DFT results

compound; space group; system; method; remark; surface formation energy [J/m^2]
rubidium gold cadmium sulfide (RbAuCdS2); Pcca; (001) surface, 3.5 Å thick; r2SCAN+D4+SOC; doubtful: it includes the strain energy of another functional's geometry; 0.37
sodium lanthanum chloride (Na3LaCl6); R-3; (11-20) surface, 10.5 Å thick; r²SCAN; -; 0.31
beryllium cadmium tin arsenide (BeCdSn2As4); I-4; (100) surface, 11.6 Å thick; HSE; -; 0.74
Ta2Mo2C3; C2/m; (010) surface, 7.7 Å film; AM05; doubtful: it includes the strain energy of another functional's geometry; 3.56
magnesium tin cobalt fluoride (MgSnCoF6); P312; (11-20) surface, 10.6 Å thick; r²SCAN; doubtful: two programs disagree under PBEsol; 0.41
KTlCdSnTe4; I222; (010) surface, 12.6 Å film; r2SCAN+SOC; doubtful: it includes the strain energy of another functional's geometry; 0.18
Cu3Au-type Ir3Ta; -; (311) surface, 7.0 Å thick; r²SCAN; -; 3.57
CdTe; Pmmn; (100) surface, 11.5 Å film; Stillinger-Weber (force field); -; 0.44
Mg2ZnO3; Cmc21; (100) surface, 9.8 Å film; HSE; -; 1.44
SrTcO3; C2/m; (110) surface, 10.4 Å film; r²SCAN; -; 0.88
AuAsTe; C2/m; (001) surface, 19.7 Å thick; r²SCAN; -; 0.13
cobalt platinum silicide (CoPtSi2); P21; (001) surface, 14.1 Å thick; MACE-MPA-0 (machine-learned potential); -; 1.23
SrRuZnP; P4/nmm; (101) surface, 11.1 Å film; r2SCAN+D3(BJ)-ATM; -; 0.90
FeSb2 (iron diantimonide); Pnnm; (010) surface, 16.1 Å thick; PET-OMat-S (machine-learned potential); -; 0.88
ZrCoBC; P4/nmm; (100) surface, 5.0 Å film; SevenNet-0 (machine-learned potential); -; 2.37
MgLaCuZn; F-43m; (110) surface, 7.3 Å film; PET-MAD-S 1.6 (machine-learned potential); -; 0.92
FeRh2Al3; P4/mmm; (110) surface, 6.2 Å film; r²SCAN; doubtful: it includes the strain energy of another functional's geometry; 1.99
barium ruthenium phosphide (BaRuP); P4/nmm; (100) surface, 6.0 Å thick; r²SCAN; -; 1.04
CaSc2Pd2 intermetallic; P4/mbm; (100) surface, 7.8 Å thick; HISS; doubtful: it includes the strain energy of another functional's geometry; 1.12
W3Ag intermetallic; Immm; (010) surface, 4.4 Å thick; PET-OMat-S (machine-learned potential); -; 2.02
PbFCl-type CeOCl; P4/nmm; (100) surface, 6.0 Å film; LDA; doubtful: it includes the strain energy of another functional's geometry; 0.99
V7W2Mo2 intermetallic; C2/m; (001) surface, 17.1 Å thick; PET-OMat-S (machine-learned potential); -; 2.86
calcium lanthanum silicide (CaLaSi2); Cmcm; (001) surface, 6.6 Å thick; HSE; doubtful: it includes the strain energy of another functional's geometry; 0.93
CrP2 (chromium diphosphide); C2/m; (100) surface, 14.1 Å thick; PET-OMat-S (machine-learned potential); -; 1.28
barium vanadium fluoride (BaVF6); R-3; (11-20) surface, 7.4 Å thick; HSE; -; 0.14
TaCo4Al5 intermetallic; P4/mmm; (101) surface, 8.3 Å thick; MACE-MPA-0 (machine-learned potential); -; 2.58
CoFe; Pm-3m; (110) surface, 5.9 Å film; HSE12s; doubtful: it includes the strain energy of another functional's geometry; 2.54
Ni5CuAl4; P4/mmm; (110) surface, 8.1 Å film; MACE-MPA-0 (machine-learned potential); -; 1.61
NaSrAs; F-43m; (110) surface, 15.1 Å film; HSE; -; 0.55
Mg2Si (magnesium silicide); Fm-3m; (311) surface, 5.7 Å thick; PET-OMat-S (machine-learned potential); -; 1.12
In2GaAl2As5; Imm2; (010) surface, 4.1 Å film; LDA; doubtful: it includes the strain energy of another functional's geometry; 0.66
Rh2Sn3 intermetallic; P63/mmc; (11-20) surface, 4.2 Å thick; PET-MAD-S 1.6 (machine-learned potential); -; 1.10